DFT results

Formula, Symmetry, measured, Functional, Remark, "Relative permittivity εr (electronic contribution, averaged over directions)", n∞ (orientational average)
ordered Mg0.5Hg0.5Se, "P-4m2, #115", -, GGA-PBEsol, doubtful, 8.652, 2.941
ordered Ga0.25Al0.75As, "Amm2, #38", "Ga0.25Al0.75As (alloy, F-43m): refractive index 3.08 (film, at 1310 nm, m-line grating coupling)", GGA-PBEsol, doubtful, 10.61, 3.257